First-principles data

With RPBE//r2SCAN+rVV10, we obtain for the reaction Al* + 3 F* + 2 H2(g) → Al vacancy + AlH2F(g) + 2 HF(g) at a top Al atom (originally bonded to 5 F) on α-AlF3(01-12) (CN = 5 site) (in-plane supercell area: 1.92 nm2) (remark: r2SCAN+rVV10 missed its lab check on which materials etch) an overall reaction energy per atom removed of 6.32 eV. Calculations on an O atom (bonded to 1 In, 1 Ga and 1 Zn at 1.86 to 2.04 Å) in amorphous phase of InGaZnO4 (270 K/ps quench) (quenched structure 5, no defects) with r²SCAN (remark: such values missed their lab check; a learned potential made the glass) yield a quadrupole coupling C_Q of ¹⁷O of 4.48 MHz and a field-gradient asymmetry η of 0.84.